Formula & Symmetry & System & Theory & Remark & Result \\
\hline
tetragonal Bi$_2$NiRuZr$_2$ & I$\bar{4}$2d, #122 & - & HSE & - & bulk modulus 132 GPa \\
tetragonal AgLiNi$_4$Zr$_4$ & P4/mbm, #127 & - & SOGGA & - & density of states within about 0.4 eV of the Fermi level 0.806 states/eV per atom; energy relative to the P4/m order 4.263 meV/atom \\
orthorhombic WInN$_3$ & Pmc2$_1$, #26 & +2% biaxial strain in the (001) plane & HSE & - & calculated smallest direct gap 2.056 eV; median energy of the optical transitions 4.690 eV \\
Ru7Mn3 & P3m1 & - & GGA-PBEsol & - & density of states within about 0.2 eV of the Fermi level 0.973 states/eV per atom \\
orthorhombic ordered ZnS$_{0.25}$Se$_{0.75}$ & Amm2, #38 & -1.5% uniaxial strain along [010] & r²SCAN & - & hole mass (harmonic mean over directions) 0.331 m_e; energy relative to the unstrained cell 1.487 meV/atom; uniaxial stress, positive in tension -1.375 GPa \\
YSO & P1 & - & r²SCAN & - & hole mass (harmonic mean over directions) 1.654 m_e \\
trigonal ordered Mg$_{0.25}$Zn$_{0.75}$S & P3m1, #156 & - & vdW-DF-cx & - & hole mass (harmonic mean over directions) 0.489 m_e \\
tetragonal AlAg$_7$ & I4/mmm, #139 & - & GFN1-xTB (tight binding) & without LO-TO splitting & top optical phonon 176 cm-1 \\